DFT results

At the PBEsol level, ScRhH6 in R-3m shows a ΔEf of -0.32 eV atom⁻¹.
According to r²SCAN, BaSBr in Immm has a ΔEf of -2.16 eV atom⁻¹.
According to LDA, rhombohedral HgSbP in R3m (remark: doubtful: it includes the strain energy of another functional's geometry) has a ΔEf of 0.15 eV atom⁻¹.
At the vdW-DF3-opt1 level, hexagonal PtRu2 in P-6m2 shows a ΔEf of 0.04 eV atom⁻¹.